Computed values

We ran PBEsol on a (100) thin film of ordered Mg0.25Zn0.75O (~11 Å thick) and found that its unit-cell edge length a is 4.252 Å, its b-axis lattice constant is 8.512 Å, its average nearest-neighbour interatomic distance is 2.109 Å and its vertical distance between the top and bottom atoms is 8.565 Å. We ran rVV10 on a 2D sheet of FGaS (R3m, #160) (4-layer stack) and found that its energy of cleavage is 1.11 J m-2. When a P substitutional on C (site 2 of 6) in C6HfNb7Si2 (P3m1, #156) (16.7% P doping) is calculated with LDA+SOC, the density of states N(E) averaged over approximately E_F ± 0.4 eV is 0.427 states/eV per atom. When the O3PtSr (10-11) surface (R-3, #148) (9.2 Å thick) is calculated with MS1 (remark: doubtful: it includes the strain energy of another functional's geometry), the surface formation energy is 1.12 J m-2. When Ge substituting for Sb (site 5 of 6) in InGaSb2 (Pm) (1 in 12) is calculated with PBEsol, the substitution energy is 0.46 eV. We ran HSE06+D3(BJ) on Ga2S2Te (R-3m, #166) (remark: doubtful: it includes the strain energy of another functional's geometry) and found that its formation enthalpy is -0.54 eV per atom. When a neutral Al-on-Ga antisite (site 3 of 4) in AlGa4In3Sb8 (Cm, #8) (48-atom supercell, elemental reference states) is calculated with mBEEF (remark: doubtful: it includes the strain energy of another functional's geometry), the defect formation energy is -0.20 eV. We ran MVS on a 2D sheet of HgSe2Te (C2/m, #12) (5-layer stack) and found that its theoretical minimum direct band gap is 1.206 eV. We ran r2SCAN+rVV10 on Mn substituting for Cr in CrPt6In (P4/mmm) (1 in 4) and found that its density of states N(E) averaged over approximately E_F ± 0.4 eV is 0.825 states/eV per atom, its spin polarization around the Fermi energy is 32.18 %, its cell spin magnetic moment is 13.39 Bohr magnetons and its maximum local spin moment is 4.176 Bohr magnetons. We ran PBEsol on the FKSe2Zr (010) surface (P21/m, #11) (7.7 Å thick) and found that its E_vac − E_VBM is 5.30 eV. We ran vdW-DF-cx on a Pt substitutional on W in tungsten monoboride (C2/c, #15) (on 1 of 14 sublattice sites) and found that its density of states N(E) averaged over approximately E_F ± 0.4 eV is 0.382 states/eV per atom. When the Cd4MgSe2Te3 (11-20) surface (R3m, #160) (4.5 Å thick) is calculated with HSE06, the average nearest-neighbour interatomic distance is 2.661 Å, the z_max − z_min of the slab's atomic positions is 2.958 Å and the smallest interatomic separation is 2.575 Å. We ran optPBE-vdW on a neutral Pb-on-Cd antisite (site 4 of 5) in Cd5PbS3Te3 (Cm, #8) (36-atom supercell, elemental reference states) (remark: doubtful: it includes the strain energy of another functional's geometry) and found that its defect formation energy is 0.60 eV. We ran r2SCAN on a neutral O vacancy defect (site 1 of 7) in sodium hexatitanate (C2/m, #12) (simulation box of 42 atoms) and found that its cell spin magnetic moment is 2 Bohr magnetons and its maximum local spin moment is 0.471 Bohr magnetons. When Cr2NiTe4 (I41/amd, #141) is calculated with PBEsol+DMFT, the largest paramagnetic-state d-shell local moment at long times is 3.194 Bohr magnetons and the largest instantaneous d-electron local moment is 3.440 Bohr magnetons. We ran r2SCAN+rVV10 on Sr substituting for Ba (7-fold site) in orthorhombic Ba2SiO4 (Pnma) (1 in 8) and found that its substitution energy is -0.16 eV. We ran PET-OMat-S (machine-learned potential) on Hf2Se3 (C2/c, #15) and found that its formation enthalpy is -1.19 eV per atom. When Te substituting for P in Mg2Sn2PAs3 (C2) (1 in 4) is calculated with PET-OMat-S (machine-learned potential), the substitution energy is -0.05 eV. When a neutral O vacancy defect (site 5 of 5) in Ba2HO6Os (Cm, #8) (simulation box of 30 atoms) is calculated with r2SCAN (remark: not the ground state), the cell spin magnetic moment is 5 Bohr magnetons and the maximum local spin moment is 0.839 Bohr magnetons. We ran PBEsol on Cd2Hg8SSe3Te6 (Pm, #6) and found that its formation enthalpy is -0.19 eV per atom. We ran PBEsol on a Nb substitutional on W in HfO5W (Cc, #9) (on 1 of 4 sublattice sites) and found that its cell spin magnetic moment is 1 Bohr magnetons and its maximum local spin moment is 0.264 Bohr magnetons. When a Nb substitutional on Sb (3-fold site) in AsS2Sb2 (C2/m, #12) (on 1 of 12 sublattice sites) is calculated with HISS, the theoretical maximum bandgap in the neighbourhood of the Fermi energy is 0.591 eV and the theoretical E_gap (HOMO-LUMO) is 0.591 eV. We ran WC on the antifluorite lithium sulphide (110) surface (Fm-3m, #225) (8.0 Å thick) (remark: doubtful: it includes the strain energy of another functional's geometry) and found that its surface formation energy is 0.57 J m-2. When Na substituting for Bi in MgBi2O6 (P42/mnm) (1 in 8) is calculated with r2SCAN+rVV10, the theoretical E_gap (HOMO-LUMO) is 0.000 eV.